Crystal, Space group, Theory, Volume [Å³ per atom]
GeSnO₄, "Pmmm, No. 47", DFT-r2SCAN, 11